First-principles data

formula & symmetry & system & method & remark & static permittivity & experiment \\
\hline
NaF$_3$ & R$\bar{3}$m & - & PBEsol & - & 24 & - \\
Al$_3$PAs$_2$ & Imm2 & - & r2SCAN & - & 10 & - \\
YGe$_2$TaO$_8$ & I$\bar{4}$m2 & - & PBEsol & - & 15 & - \\
scandium sesquisulfide & R$\bar{3}$c & - & r2SCAN & - & 21 & - \\
K$_2$NaH$_2$F & Cm & ε$_{biax}$ = -1.2% in the (001) plane & r2SCAN & - & 14 & - \\
KNa2LaI6 & R3 & +1.5% biaxial strain in the (0001) plane & PBEsol & - & 7 & - \\
chalcopyrite zinc silicon arsenide & - & - & PBEsol & doubtful & 14 & - \\
ordered CaSe$_{0.5}$Te$_{0.5}$ & P$\bar{6}$m2 & - & r2SCAN & - & 9 & - \\
zinc-blende magnesium selenide & F$\bar{4}$3m & ε$_{biax}$ = +1.5% in the (001) plane & r2SCAN & - & 7 & - \\
hexagonal gallium sesquisulfide & - & ε$_{biax}$ = +2% in the (11$\bar{2}$0) plane & PBEsol & - & 10 & unstrained Ga2S3 (γ, F-43m): static permittivity = 7.5 (298 K, infrared reflectivity) \\
yttrium oxyorthogermanate & Cmc2$_1$ & ε$_{biax}$ = -1% in the (001) plane & r2SCAN & - & 13 & - \\
chalcopyrite magnesium silicon phosphide & I$\bar{4}$2d & ε_[110] = -1%, uniaxial & r2SCAN & - & 10 & - \\
BaSrW$_2$O$_8$ & I$\bar{4}$m2 & - & PBEsol & - & 7 & - \\
magnesium tin nitride & Cm & with the lattice vectors of MgGeN$_2$ & PBEsol & doubtful & 9 & - \\
ilmenite LN & - & - & r2SCAN & - & 22 & LiNbO3 (R3c): static permittivity = 28 (single crystal, 298 K, component along modulating field) \\
MgCdPbZnSe4 & I-4 & -1% uniaxial strain along [110] & PBEsol & - & 11 & - \\
AgAlGeSeS3 & P1 & - & PBEsol & - & 10 & - \\
M'-type yttrium tantalate & - & ε$_{biax}$ = -1.5% in the (010) plane & r2SCAN & - & 15 & - \\
Rb2MgThSe4 & P2/m & - & PBEsol & - & 13 & - \\
LiInSSe & I212121 & -1.5% uniaxial strain along [100] & r2SCAN & - & 8 & - \\
Mg3P2 & P-3m1 & - & PBEsol & - & 21 & - \\
Cs$_2$Na$_2$HgAs$_2$ & R$\bar{3}$m & - & PBEsol & doubtful & 10 & - \\
In$_2$Al$_3$As$_3$P$_2$ & R3m & at p = 4.5 GPa & r2SCAN & - & 11 & - \\
ZnCdP4 & Pc & +3% shear strain between [010] and [001] & PBEsol & - & 12 & - \\
CaPbF6 & Fm-3m & at 6 GPa & r2SCAN & - & 6 & - \\
Zn$_2$FeH$_6$ & Fm$\bar{3}$m & - & PBEsol & - & 89 & - \\
TiGeO$_4$ & I$\bar{4}$m2 & ε$_{biax}$ = -1.2% in the (110) plane & r2SCAN & - & 16 & - \\
α-germanium(IV) nitride & - & - & r2SCAN & - & 9 & Ge3N4 (phase not stated): static permittivity = 6.5 (film) \\
Zn2Sb2O7 & C2/c & on the lattice of Zn2V2O7 & PBEsol & doubtful & 23 & - \\
strontium orthogermanate & I4/mmm & - & PBEsol & - & 17 & - \\
LaRhPoO$_6$ & P312 & - & PBEsol & doubtful & 23 & - \\
BaSrN6Cl2 & Pm & - & PBEsol & - & 9 & - \\